Computed values

Q: What does r²SCAN give for TaVN2 in No. 156 (-2% uniaxial strain along [0001])?
A: The cell parameter a is 3.549 angstrom, the lattice constant c is 12.39 angstrom, the density is 9.580 g/cc, the mean distance to the closest neighbouring atom is 2.005 angstrom, the minimum distance from V to its nearest neighbors is 1.925 angstrom and the longest V–neighbour distance in the first coordination sphere is 2.100 angstrom.

Task: estimate the GGA-PBEsol result for In3P2As in No. 44.
Answer: density 5.069 g/cc, mean distance to the closest neighbouring atom 2.559 angstrom, cell parameter a 4.205 angstrom, lattice parameter b 12.62 angstrom, lattice constant c 5.945 angstrom and avg. NN distance at the In site (4 neighbors) 2.575 angstrom

Task: estimate the GGA-PBEsol result for BaSrFeBiO6 in No. 216 (-0.5% uniaxial strain along [110]) (remark: not the ground state).
Answer: density 7.085 g/cc, mean distance to the closest neighbouring atom 2.085 angstrom, minimum distance from Sr to its nearest neighbors 2.759 angstrom, longest Sr–neighbour distance in the first coordination sphere 3.048 angstrom and average transverse strain 0.436 %

Q: What does rev-vdW-DF2 give for TiReTe4 in No. 187 (at 4 GPa)?
A: The cell parameter a is 3.599 angstrom, the lattice constant c is 12.94 angstrom, the density is 8.518 g/cc and the mean distance to the closest neighbouring atom is 2.716 angstrom.

Task: estimate the WC result for Ag2PbGeO4 in No. 164 (at 4 GPa).
Answer: calculated band gap 0.00 eV

Q: What does GGA-PBE give for HfNbCN in No. 123?
A: The mean atomic volume is 11.5 Å³/atom.

Q: What does PBE0 give for tetragonal perovskite lead titanate (+2% biaxial strain in the (110) plane)?
A: The calculated band gap is 4.02 eV.

Task: estimate the r²SCAN result for Nb3Mo3Al2 in Pmm2 (+1.6% uniaxial strain along [100], other dimensions held).
Answer: mean distance to the closest neighbouring atom 2.598 angstrom, minimum distance from Al to its nearest neighbors 2.815 angstrom and longest Al–neighbour distance in the first coordination sphere 2.873 angstrom